Simulation summary

Crystal & Symmetry & Theory & Remark & Formation energy per atom [eV per atom] \\
\hline
InYAl & P6_3/mmc & hybrid DFT (HSE06) & - & -0.55 \\
Sn4P5N3 & R3 & PET-OMAD-S (machine-learned potential) & - & 0.12 \\
Y3AlN4 & R3m & MS-PBEl & - & -1.25 \\
LaAlGe & P-6m2 & DFT-LDA & - & -0.74 \\
Mn2PtNi9 & P-3m1 & DFT (PBEsol) & - & -0.06 \\
FrYS2 & P63/mmc & DFT (PBEsol) & - & -1.86 \\
BaBTe3 & P1 & DFT (PBEsol) & - & -0.47 \\
RhPt2Sn & P4/mmm & DFT (r2SCAN) & - & -0.38 \\
CaCu4Sb2 & R-3m & hybrid DFT (HSE06) & - & -0.36 \\
Li2TiTeO6 & Fm-3m & hybrid DFT (HSE06) & - & -1.94 \\
YSi2Ge2 & P-3m1 & DFT (r2SCAN) & - & -0.13 \\
MgPd2Cu & Fm-3m & MACE-MPA-0 (machine-learned potential) & - & -0.48 \\
In2Ga4AsP3BiSb & C2 & optB86b-vdW & doubtful: it includes the strain energy of another functional's geometry & -0.14 \\
Hf3Cu & P4/mmm & LAK & - & -0.04 \\
AgCdAlSe3 & Cm & DFT (PBEsol) & - & -0.55 \\
H6O2ICl & R3m & TM & doubtful: it includes the strain energy of another functional's geometry & -0.75 \\
ZrCoZn & Cmcm & DFT-LDA & - & -0.44 \\
TaWNb8 & P-1 & MACE-MPA-0 (machine-learned potential) & - & -0.01 \\
ordered Zr0.5Ti0.5Si & P2_1/m & DFT (PBEsol) & - & -0.91 \\
Zr4Ta4CuAu3 & I4mm & hybrid DFT (HSE06) & - & -0.27 \\
Pd7Cu & Fm-3m & PET-OMat-S (machine-learned potential) & - & -0.04 \\
SrBiAs & Cmcm & hybrid DFT (HSE06) & doubtful: it includes the strain energy of another functional's geometry & -0.73 \\
Hf4PtCu & P4/mmm & TPSS & doubtful: it includes the strain energy of another functional's geometry & -0.44 \\
AgMnInS3 & P1 & DFT (PBEsol) & - & -0.45 \\
HfSn2C3 & P3m1 & RPA@r²SCAN & - & 0.32 \\
TiIr2Ga & I4/mmm & MACE-MPA-0 (machine-learned potential) & - & -0.77 \\
La2Sc2InN5 & R3m & DFT (PBEsol) & - & -1.20 \\
NiSiO3 & R-3 & RPA@r²SCAN & - & -2.20 \\
Ca2Fe3CoSi4 & C222 & DFT (r2SCAN) & doubtful & -0.37 \\
Cd5ZnSe3STe2 & Cm & DFT (PBEsol) & - & -0.51 \\
TaWSi2As2 & P4mm & DFT (r2SCAN) & - & -0.31 \\
WRuSiGe3 & Amm2 & LAK & - & 0.16 \\